Computed values

With r2SCAN+rVV10, we obtain for a 4-atom Mg cluster on Si(111), with one CH3 on each top Si atom (lowest form found, unreacted with the surface) (remark: this method missed its lab check) a −E_form per atom of the adsorbed cluster, relative to isolated adatoms (positive = stable) of 0.41 eV, an energy required to detach a single atom from the cluster onto the bare surface as an isolated adatom of 0.96 eV, an E_f/atom, referenced to the bulk metal of 1.30 eV, an E_bind per atom, free-atom reference (positive = stable) of 0.52 eV and a splitting energy into 2-atom + 2-atom adsorbed clusters of 1.33 eV. Calculations on a loss peak (mostly the O-H stretch of OH bonded to Hf; the higher in wavenumber of 2 such) in the infrared difference spectrum (after less before, reacting groups only, field normal to the surface, 20 cm-1 line width) of the step Hf-O-H* + Zr(NMe2)4 → Hf-O-Zr(NMe2)3* + HNMe2 (earlier: HfCl4 binds at O-H and loses Cl as HCl, then H2O replaces the grafted group's Cl with OH, releasing HCl (three times)) on α-cristobalite SiO₂(101) surface with 4.9 single silanol groups per nm² (computational cell 1.6 nm² in area) with r2SCAN+rVV10 (remark: not checked against measurements; the product may have lower forms) yield an IIR lost per cell (one line of equal height) of 100 km/mol. With binary-encounter-Bethe (BEB) theory on Hartree-Fock orbitals with an ωB97M-V threshold, we obtain for gaseous PH2F (name: fluorophosphine) (remark: this method missed its lab check) a total electron ionization (EI) cross-section maximum of 4.77 Å². Calculations on C on O's site next to Ca on Hf's site in monoclinic HfO2 in P21/c (charge -1, spin 1/2, on the O site with 3 Hf at a mean 2.08 Å, about C1 symmetry, nucleus: Ca with 6 O at 2.20 to 2.41 Å, part of the defect, 2.93 Å from the atom with the most spin) with PBEsol on HSE06 geometries yield a ⁴³Ca quadrupolar coupling constant CQ of -3.76 MHz and an integrated spin magnetization in the atom's Voronoi volume of 0.001 electrons. Calculations on a recoiling As atom in InGaAs2 (CuAu-ordered zinc blende structure, bonded to 2 Ga and 2 In, 144-atom cell at 0 K, kicked about 3° off [-1-1-1], 2° from pointing at a bonded neighbour, on a line that passes 0.1 Å from the In atom 2.6 Å ahead, one trajectory after a recoil of 11.9 eV) with PBEsol on r2SCAN geometries (remark: not checked against measurements) yield a highest potential energy of any trajectory frame, referenced to the ideal crystal of 8.55 eV. Calculations on the gas-phase protolysis Pt(acac)2 + H2O2 → Pt(acac)(OOH) + Hacac (Hacac: acetylacetone (enol), acac: acetylacetonate) with ωB97M-V//ωB97X-D3(BJ) (remark: this method missed its lab check on transition metals' reaction enthalpies) yield an enthalpy of reaction at 298 K of 127.7 kJ mol⁻¹, a ΔG of reaction at 100 °C and 1 bar of 112.0 kJ mol⁻¹, a ΔG of reaction at 200 °C and 1 bar of 107.3 kJ mol⁻¹, a ΔG of reaction at 300 °C and 1 bar of 102.5 kJ mol⁻¹ and a ΔG of reaction at 400 °C and 1 bar of 97.7 kJ mol⁻¹. With DLPNO-CCSD(T)/CBS//B3LYP-D4 plus ωB97M-V/SMD solvation, we obtain for the reaction of Si(OH)₃-OH with OH⁻ in water that cleaves its Si-O bond (cluster-continuum, 1 added explicit waters, etchant at 1 M, addition–elimination via an adduct) (remark: this method missed its lab check; with so few waters the barrier may be far off) a Gibbs free energy barrier at 25 °C (largest rise from the reactants or any preceding minimum) of 51.3 kJ mol⁻¹ and a base-10 logarithm of the per-bond Eyring rate in s⁻¹ at 25 °C and an etchant concentration of 1 mol L⁻¹ of 3.8. With HSE06 on r2SCAN geometries, we obtain for an O atom (of a hydroxyl; neighbours Ga at 1.93 Å (which has 5 O), In at 2.30 Å (6 O); H at 0.967 Å; 0.97 Å from the defect) at interstitial H (charge +1; as a hydroxyl; nearest metals Ga at 2.4 Å, In at 2.8 Å, Ga at 2.8 Å, Ga at 3.0 Å and In at 3.1 Å) in amorphous indium gallium zinc oxide with an atomic ratio of In:Ga:Zn = 1:4:1 (remark: such values missed their lab check; a learned potential made the glass; the sign means little, as η is near 1) an oxygen-17 quadrupolar coupling C_Q of 7.61 MHz and a η (EFG) of 0.77. Calculations on the reaction N-WF3(NH2)2* + NH3 → N-WF2(NH2)3* + HF (co-reactant's ligand exchange; following N-H* + WF6 → N-WF5* + HF and then N-WF5* + NH3 → N-WF4(NH2)* + HF and then N-WF4(NH2)* + NH3 → N-WF3(NH2)2* + HF; the grafted W is bonded to one N of the surface; one surface proton has also moved) on β-Si3N4(0001) with 6.0 NH2 and 6.0 NH per nm² (1.50 nm² cell) with r2SCAN+rVV10 yield a d_W–N (newly formed bond, final state) of 1.99 Å. With DFT-r2SCAN, we obtain for a silicon-on-carbon antisite defect complexed with oxygen in an interstitial position in 4H-silicon carbide (k configuration on the C sublattice, M(q = +1) = 1 μ_B, M(q = 0) = 0 μ_B) (remark: one charge is never the lowest (negative U); such values missed their lab check) a full width at half maximum of the emission band at 0 K for electron capture at charge +1 of 0.45 eV. With optB88-vdW//rev-vdW-DF2, we obtain for the reaction Rh(MeCp)(chd)* → Rh(cyclo[C(CH2)CHCHCHCH])(chd)* + H* on Rh(211) precovered with 7.9 O per nm² (1.78 nm² cell, chd: 1,3-cyclohexadiene) (remark: the same calculation in rev-vdW-DF2 missed its lab check on clean surfaces' barriers; the layer rearranges into a higher form than its reference, and a lower one may exist; it binds differently on the clean surface) a transition-state energy relative to that on the clean surface, both referenced to the gas phase of 1.80 eV. With ωB97X-D3(BJ), we obtain for SiH₃N(CH₃)₂ + HBr → SiH₃Br + HN(CH₃)₂ (gas-phase protonolysis) a molar reaction entropy ΔrS at T = 298 K and p = 1 bar of 8.2 J/(mol K) and a ΣZPE(products) − ΣZPE(reactants) of 12.8 kJ mol⁻¹. With r2SCAN+rVV10, we obtain for Re adatom on free-standing single-layer hexagonal BN with an SW defect (adsorption minimum, atom coming from beneath the sheet) (remark: this method missed its lab check) a Δz from the sheet mid-plane (positive upward) of -1.44 Å. Calculations on the gas-phase ion-pair formation e⁻ + Cu(nacnac)(OH2) → Cu(OH2)⁻ (as loosely held pieces) + nacnac⁺ (rearranged) + e⁻ (nacnac: N,N'-dimethyl-2,4-pentanediiminato) with r2SCAN-D4//ωB97X-D3(BJ) (remark: not checked against measurements) yield a thermodynamic threshold (T = 0 K) of 6.89 eV. Calculations on bismuth on the sulfur site in zinc-blende ZnS in F4̄3m with r2SCAN with HSE06 band edges (remark: this method missed its lab check on levels) yield a ZPL energy for hole capture by the -1 charge state of 1.87 eV, a lattice reorganization energy λ (h⁺ capture, initial q = -1) of 0.36 eV, a mean phonon energy Eph for capture of a hole by the -1 charge state of 28 meV, a lower bound on the electron–phonon coupling strength (Huang–Rhys S) for hole capture at defect charge -1 of 12.8, a classical activation barrier to radiationless hole capture at a centre of charge -1 of 1.61 eV and a 300 K emission peak width (FWHM) for capture of a VBM hole by the -1 charge state of 0.33 eV. Calculations on aluminum on the hafnium site complexed with fluorine on the oxygen site in HZO in Pc (polar orthorhombic phase, Hf and Zr in alternate (001) planes, charge -2, on the O site with 2 Hf at 2.04 to 2.13 Å and 1 Zr at 2.17 Å, atom: F with 1 Al at 1.92 Å, 1 Hf at 2.37 Å and 1 Zr at 2.63 Å, part of the defect) with PBEsol ΔSCF on r2SCAN geometries (remark: such values missed their lab check, which had only other elements) yield a F 1s core-level binding energy shift relative to substitutional F on the O site in charge state +1 of -1.13 eV. Calculations on Li on Ga's site next to interstitial H in wurtzite GaN in P63mc (charge 0, spin 1/2, about Cs symmetry, nucleus: Ga with 4 N at 1.92 to 1.94 Å, 1.94 Å from the atom with the most spin, mean of 2 alike) with PBEsol on HSE06 geometries yield a ⁶⁹Ga quadrupole coupling constant of 9.45 MHz and an integrated spin magnetization in the atom's Voronoi volume of -0.001 electrons. With DD-PBE0 on HSE06 geometries, we obtain for germanium on the zirconium site complexed with fluorine in an interstitial position in monoclinic zirconium dioxide in P2₁/c (charge 0, spin 1/2, about C1 symmetry, nucleus: Ge with 4 O at 1.80 to 1.83 Å, part of the defect, 3.57 Å from the atom with the most spin) (remark: a lower, rearranged state exists) a CQ(⁷³Ge) of -32.6 MHz and an integrated spin magnetization in the atom's Voronoi volume of 0.000 electrons. With r2SCAN+rVV10, we obtain for the reaction SiCl4 → SiCl3* + Cl* (dissociative adsorption) on uncovered Ge(100)-p(2×2) with buckled surface dimers (slab model with a 1.28 nm² lateral cell) a ZPE correction to the activation barrier, relative to the adsorbed state of -0.02 eV, a ZPE contribution to the saddle-point energy relative to the separated reactants of -0.01 eV, a zero-point energy correction to the adsorption energy before reaction of 0.01 eV and a ZPE(product) − ZPE(separated reactants) of 0.01 eV. With PBE0-D3(BJ) on r2SCAN+rVV10 geometries, we obtain for the reaction Se-Se + HF → Se-F + H-Se of one molecule with one Se-Se bond in amorphous As2Se3 (at one 2.33 Å bond picked as typical, with the attacked Se bonded to 1 Se and 1 As, and the leaving Se to 1 Se and 1 As at an angle of 103° to the bond) (remark: not checked against measurements; a learned potential made the glass) an energy of the pre-reaction complex relative to the gas-phase molecule and the bare glass of -0.44 eV. Calculations on iron on the boron site in cubic boron nitride (μ_tot(q = +1) = 4 μB, μ_tot(q = 0) = 5 μB, q = +1 in a metastable atomic configuration) with DFT-HSE06 (remark: a lower electronic state was found; such values missed their lab check) yield a Franck–Condon relaxation energy in charge state +1 after a vertical transition from charge state 0 of 0.39 eV, a S (q = +1, from the q = 0 geometry) of 3.8, an effective vibrational energy ħΩ of the charge +1 state along the +1/0 configuration coordinate of 82 meV, a Franck–Condon relaxation energy in charge state 0 after a vertical transition from charge state +1 of 0.46 eV, a S (q = 0, from the q = +1 geometry) of 4.2 and an effective vibrational energy ħΩ of the charge 0 state along the +1/0 configuration coordinate of 94 meV. Calculations on C diffusion along the coincidence interface of Ir(111) with TiN(001) (surface cell ratio 16:11, misorientation 4.3°, ε1 = 3.6% and ε2 = 0.3% in TiN) with DFT-r2SCAN (remark: this method missed its lab check; an idealized interface) yield a relative stability of substitutional C (energy above the lowest-energy C state there) of 1.82 eV and an energy penalty for interstitial occupancy by C relative to its most stable state there of 0.00 eV. With rev-vdW-DF2//r2SCAN+rVV10, we obtain for the reaction O-H* + WF6 → O-WF5* + HF (first ligand exchange) on α-Al₂O₃(0001) after chlorination, with 5.1 terminal Cl/nm² and 5.1 bridging OH/nm² (simulation box cross-sectional area: 1.37 nm2) (remark: r2SCAN+rVV10 missed its lab check on barriers; a higher saddle may lie on the way; a lower path may exist; other bonds change too) an activation energy barrier relative to an intermediate state of 2.92 eV, a saddle-point energy relative to the reactant asymptote of 2.49 eV, a reverse barrier from an intermediate of 2.43 eV and a maximum rise in energy from any state to a later one on the full reaction and desorption profile of 2.92 eV. With DFT-HSE06, we obtain for Cu on Zn's site next to Mg on Zn's site in wurtzite ZnO in P63mc (charge +1, spin 1, about C1 symmetry, nucleus: Zn with 4 O at 1.95 to 2.04 Å, 3.31 Å from the atom with the most spin) (remark: the isotropic part lacks core polarization) an isotropic part of the zinc-67 hyperfine coupling of -3.79 MHz and a Zn-67 anisotropic HFCC A_dip (A∥ = A_iso + 2A_dip) of -0.39 MHz. Calculations on manganese on the hafnium site in hafnon (hafnium silicate) (charge +1, spin 2, about Cs symmetry, nucleus: Si with 4 O at 1.57 to 1.66 Å, 3.52 Å from the atom with the most spin) with DD-PBE0 on HSE06 geometries (remark: the ground state is unsure) yield an integrated spin magnetization in the atom's Voronoi volume of -0.015 electrons. Calculations on B on Mg's site next to Na on Mg's site in MgO in Fm-3m (charge +1, spin 1/2, about C1 symmetry, nucleus: B with 3 O at 1.38 to 1.41 Å and 3 Mg at 2.41 to 2.45 Å, part of the defect, 2.96 Å from the atom with the most spin) with PBEsol on HSE06 geometries yield an isotropic hyperfine parameter a for ¹¹B of -0.08 MHz, an A_dip(¹¹B) (A∥ = A_iso + 2A_dip) of 0.54 MHz, a CQ(¹¹B) of 3.19 MHz and an integrated spin magnetization in the atom's Voronoi volume of 0.000 electrons. With DFT (LDA), we obtain for orthorhombic antipolar ZrO₂ (space group No. 61, Pbca) containing zinc on 6.25% and tungsten on 6.25% of its cation sites (unstressed, disorder represented by a single Zr₂₈Zn₂W₂O₆₄ quasirandom cell) (remark: not checked against measurements) a shortest pseudocubic lattice parameter of 4.965 Å, a middle pseudocubic lattice parameter of 5.018 Å and a longest pseudocubic axis of 5.187 Å. Calculations on a free-standing 0.68 nm thick (112) film of NbAs in I41md (6 atomic layers, unlike faces with the top one Nb-terminated, with 3.2 O atoms/nm² adsorbed in an ordered layer on the top face) with RPBE on rescaled r2SCAN geometries (remark: functionals differ widely on its moments; another spin state competes) yield a N(EF) per atom of the conductor of 0.778 states/(eV atom). Calculations on Ni on Ti's site in rutile TiO2 in P42/mnm (net spin 0 μB at charge 0 and 1 μB at charge -1) with HISS (remark: the same atoms are lower as another defect; the spin is unsure; a lower electronic state was found; depends on the cell's size; from an extrapolated curve; such barriers missed their lab check, and real ones can be far lower) yield a ΔEb for electron capture, q = 0 (classical, from potential energy curves along the configuration coordinate) of 1.32 eV. Calculations on Al on Si's site next to P on Si's site in ZrSiO4 in I41/amd (charge +1, spin 1/2, about Cs symmetry, nucleus: Al with 4 O at 1.71 to 1.81 Å, part of the defect, 1.81 Å from the atom with the most spin) with DFT-HSE06 (remark: the isotropic part lacks core polarization) yield an isotropic ²⁷Al HFCC of -22.0 MHz and an axial part b of the aluminum-27 hyperfine interaction (A∥ = A_iso + 2b) of 1.44 MHz. Calculations on subsurface F interstitial at the Sc-terminated ScSi(010) surface (a, b, c with c < a < b, 1.7 atoms of F per nm², most favourable site 2.15–4.3 Å beneath the surface) with rev-vdW-DF2 yield a F local vibrational mode (LVM) frequency, lowest of three, host frozen of 289 cm⁻¹, a F vibrational frequency (second highest of three modes, frozen lattice) of 320 cm⁻¹ and a ν_max(F) (highest of 3 modes, fixed host) of 326 cm⁻¹. With LAK on r2SCAN geometries, we obtain for InGaZnO4 (R3m) with Sc on 11.1% of the Zn sites (1.4×10²¹ cm⁻³) (crystal with Ga and Zn in separate layers, periodic array of neutral dopants, at the undoped r2SCAN lattice, no spin-orbit coupling) (remark: not checked against measurements) a height of the Fermi level above the conduction band bottom in the undoped crystal with the same free-electron density and a uniform neutralising background of 1.312 eV.